{"compound": "S3 Sb2", "space_group": "Pnma", "system": "Bi(Sb) (3-fold site), 1 in 16", "experiment": "undoped S3 Sb2 (stibnite, Pnma): band gap 1.72 eV", "method": "HSE06@PBE", "calculated largest energy gap near the Fermi level [eV]": 1.630, "calculated E_LUMO − E_HOMO [eV]": 1.630}
{"compound": "ordered Mg0.75Zn0.25O", "space_group": "Pm-3m", "system": "Vac(Mg)^×, 32-atom cell", "method": "hybrid DFT (HSE06)", "remark": "doubtful: the moment doesn't fit the electron count, so bands are partly filled on this k-mesh", "calculated largest energy gap near the Fermi level [eV]": 3.783, "calculated E_LUMO − E_HOMO [eV]": 0.000, "total magnetic moment per cell [μ_B]": 0.750, "maximum site-projected spin moment [μ_B]": 0.105}